Calculated properties

Crystal, System, Method, Remark, Quadrupole coupling C_Q of ⁶⁷Zn [MHz]
InGaZnO4 in a low-density amorphous state at 5.53 g/cm³, "Zn atom (bonded to 3 O; 3.16 Å from the defect) at an O vacancy holding one H (charge +1; as H on metal; the missing O was bonded to 1 Ga and 3 Zn; nearest metals Ga at 1.9 Å, Zn at 2.1 Å, Zn at 2.7 Å, Zn at 3.3 Å and Zn at 3.4 Å)", LAK on r2SCAN geometries, such values missed their lab check; a learned potential made the glass, 47.4